Computed values

Within HSE06, V_O–2F complex near the interface of a-Al₂O₃ on a-InGaZnO₄ (in the amorphous InGaZnO₄, 0.2 Å away from interface 1) (remark: one site in one model; a lower structure may be missing; not checked against measurements) is found to have a binding energy (positive if bound) relative to 2 separate atoms of interstitial F 6.3 Å into the amorphous InGaZnO₄, Fermi level at the VBM of amorphous InGaZnO₄ of -1.21 eV and an interstitial-F binding energy (positive if bound) relative to 2 separate F_i 6.3 Å into amorphous InGaZnO₄, Fermi energy at the a-InGaZnO₄ gap center of 1.42 eV.